DFT results

formula	case	theory	remark	result
amorphous In-Ga-Zn-O (In:Ga:Zn = 1:1:2)	O atom (bonded to 4 Zn; 3.64 Å from the defect) at an O vacancy holding one H (charge -1; as H on metal; the missing O was bonded to 1 In, 1 Ga and 2 Zn; nearest metals In at 1.6 Å, Ga at 1.6 Å, Zn at 2.5 Å, Ga at 2.9 Å and Zn at 2.9 Å)	r2SCAN	not checked against measurements; a learned potential made the glass; metals trap two of the electrons, and in HSE06 such forms are almost never as stable as charge +1; without the cell's charged background, about 0.2 eV higher per unit of positive charge; with the core hole its sign may differ	initial-state O 1s core-level binding energy shift relative to the O average in the defect-free film 0.35 eV; defect-induced initial-state shift in the O 1s binding energy of the same atom 0.06 eV
wurtzite gallium mononitride	W replacing Ga, charge +1, spin 1, about C3v symmetry, nucleus: Ga with 4 N at 1.94 to 1.98 Å, 3.28 Å from the atom with the most spin, mean of 3 alike	PBEsol on HSE06 geometries	the isotropic part lacks core polarization	⁶⁹Ga isotropic hyperfine coupling 55.6 MHz; dipolar hyperfine coupling T(⁶⁹Ga) (A∥ = A_iso + 2T) 2.56 MHz
SiI2N(CH3)2 adsorbed on Mo/Si-terminated tetragonal MoSi2(110)	-	r2SCAN+rVV10//rev-vdW-DF2	the same calculation in rev-vdW-DF2 missed its lab check; an adsorbate has partly split; some starts fell apart, so it may be short-lived	E_form relative to CH4, NH3, SiH4, HI and H2 gases -2.54 eV
HF-induced splitting of SiF3-OSiH3 (SiO2 model cluster) at its Si–O bond under aqueous conditions	4 further explicit waters, etchant at 1 mol/L, associative path	PBE0-D3(BJ)/SMD//B3LYP-D4	this method missed its lab check; in ωB97M-V/SMD it lies below a neighboring minimum, so is no barrier from that side	free energy of the third activated complex (H transfer) relative to the sum of the individual reactant free energies at 25 °C 10.2 kJ/mol